Computed values

crystal  case  theory  remark  result
amorphous In-Ga oxide (In:Ga = 1:1)  O atom (bonded to 4 In; 3.67 Å from the defect) at interstitial H (charge +1; as a hydroxyl; nearest metals In at 2.7 Å, In at 2.7 Å, In at 2.9 Å, Ga at 2.9 Å and In at 3.0 Å)  r²SCAN  such values missed their lab check; a learned potential made the glass  quadrupole coupling C_Q of ¹⁷O -1.84 MHz; field-gradient asymmetry η 0.75
hydrogenated amorphous silicon carbonitride (SiCN:H) with 39% H (modelled as Si36N22C28H54)  reaction Si-C + NH3 → Si-NH2 + H-C of one molecule with one Si-C bond, at one 1.85 Å bond picked as typical, with the attacked Si bonded to 1 N and 3 C, and the leaving C to 1 H and 3 Si at angles of 104°, 111° and 116° to the bond  r2SCAN on r2SCAN+rVV10 geometries  not checked against measurements; the glass is a bond-switching model  energy of the molecule beside the bond before it reacts (relative to the free gas and the empty glass) -0.20 eV
SiCl adsorbate on a tetragonal MoSi₂(112) slab with Si termination and a pre-existing Si adlayer of 4.8 atoms/nm²  1.24 nm² cell  r2SCAN+rVV10//rev-vdW-DF2  the same calculation in rev-vdW-DF2 missed its lab check on clean surfaces  formation energy (against SiH4(g), HCl(g) and H2(g)) -1.68 eV
bare a-Al₂O₃ surface  surface O atom (bonded to 2 Al, and to Ti of the adsorbate; 0.1 Å above the adsorbate-free surface's top heavy atom; one of 2 alike) beside reacted TiCl4 (split into Cl3Ti (on Al and O) and Cl (on Al)), coverage 0.90 per nm²  r2SCAN+rVV10  one small patch, and a learned potential made the glass; other products may be lower  shortest bond length O-Al 1.77 Å; longest bond length O-Al 1.88 Å; bond length O-Ti (to the adsorbate) 1.99 Å
gas-phase dissociative ionization e⁻ + Mo(NtBu)2Cl2 → Mo(NtBu)2Cl⁺ + Cl + 2 e⁻  -  r2SCAN-D4//ωB97X-D3(BJ)  not checked against measurements  thermochemical threshold energy at 0 K 11.48 eV
α-quartz germanium dioxide  O monovacancy, charge 0, atom: O with 2 Ge at 1.75 to 1.77 Å, 2.9 Å from the defect  HSE06 ΔSCF on r2SCAN geometries  such values missed their lab check  core-level O 1s binding-energy shift (relative to the perfect crystal) -0.37 eV
the reaction TiN* → Ti* + N* on N/Ti-terminated TiN(100)  -  harmonic transition-state theory on RPBE//rev-vdW-DF2  -  log10 of the forward rate constant in s⁻¹ (200 °C) -21.9; log10 of the forward rate constant in s⁻¹ (300 °C) -15.9; log10 of the forward rate constant in s⁻¹ (400 °C) -11.7; log10 of the backward rate constant in s⁻¹ (300 °C, per site at unit coverages) 12.0
zinc-blende boron arsenide  S incorporated on the As sublattice, charge +1, no free-carrier scattering, 1e20 defects/cm³, 300 K, relaxation-time approximation  HSE06 (partly with r2SCAN force constants) + T-matrix and Boltzmann transport  the same calculation in r2SCAN missed its lab check on dopants that give free carriers  phonon frequency (below which 50% of the heat is carried) 3.9 THz; phonon mean free path (below which 50% of the heat is carried) 400 nm
Al-doped HfO2/SiO2 on Si(001)  Si atom (bonded to 4 O at 1.61 to 1.62 Å; 2.9 Å into the amorphous SiO2 from the SiO2/HfO2 interface nearest the channel's upper face) in a stack  HSE06 ΔSCF  atoms' shifts narrowly missed their lab check; one small model of the interface; the frozen core made Si's shifts 12% too large in test molecules; includes this model's interface dipole  core-level Si 2p binding-energy shift (relative to the mean line inside the Si) 3.48 eV
O-vacancy defect near the interface of an amorphous Al₂O₃ film on amorphous InGaZn₄O₇  1.4 Å into the amorphous InGaZn4O7 from interface 2, total charge +1, reaction: H in the O vacancy → the vacancy + H on a nearby anion  HISS + transition-state theory with a kT/h prefactor  one path at one site in one model; the products have a lower arrangement; not checked against measurements  log10 of the zero-point-corrected reverse rate per second (at 125 °C) 3.7; log10 of the zero-point-corrected reverse rate per second (at 400 °C) 7.7
the reaction SiCl2I2* → SiClI2* + Cl* on Si/Ti-terminated C54-TiSi2(131) (axes a < b < c)  -  harmonic transition-state theory on rev-vdW-DF2  this method missed its lab check on barriers; it probably has a faster way to split  log10 of the backward rate constant in s⁻¹ (300 °C, per site at unit coverages) 0.6; log10 of the reaction probability per collision from the gas (300 °C) 0.0
aqueous cleavage of the Si-Cl bond of Si(OSiH3)2(OH)-Cl (a cluster model of SiO2 with leftover Cl) by F⁻  3 further explicit waters, etchant at 1 mol/L, associative path  ωB97M-V/SMD//B3LYP-D4  this method missed its lab check; the change with temperature is unreliable  Gibbs energy barrier at 80 °C (largest rise from the reactants or any minimum reached first) 34.9 kJ/mol; log10 of the Eyring rate per bond in s⁻¹ (80 °C, 1 mol/L of etchant) 7.7
zinc blende GaN with Ti on 18.8% of the cation sites and compensating vacancies on 6.25% of the cation sites  stress-free, one quasi-random Ga36Ti9N48 cell  r2SCAN+rVV10  -  mean Bader charge of Ga 1.65 e; mean Bader charge of Ti 2.02 e; mean Bader charge of N -1.62 e
4H-silicon carbide  H interstitial next to Cl incorporated on the C sublattice, 4H polytype, charge -1, spin 1/2, on the hexagonal site of C, about C1 symmetry, nucleus: Si with 3 C at 1.83 to 1.84 Å, 1 Cl at 2.47 Å and 2 Si at 2.64 Å, with the most spin  HSE06  -  net spin on the atom (in its Voronoi cell) 0.310 electrons; net s spin on the atom (in its PAW sphere) 0.013 electrons; net p spin on the atom (in its PAW sphere) 0.126 electrons; net d spin on the atom (in its PAW sphere) 0.016 electrons
F/Ti₅Si₃(0001) adlayer system with atomic F on the mixed Si/Ti termination  1.44 nm² cell  rev-vdW-DF2  not checked against measurements; the surface itself rearranges; lies above a mixture of thinner and denser layers in rev-vdW-DF2; the program warned about an electronic state  mean formation energy per adsorbate (12.5 per nm², against F2(g)) -4.02 eV
MoF⁺ formation from gas-phase MoFCl (e⁻ + MoFCl → MoF⁺ + Cl + 2e⁻)  -  r2SCAN-D4//ωB97X-D3(BJ)  not checked against measurements  thermochemical threshold energy at 0 K 12.33 eV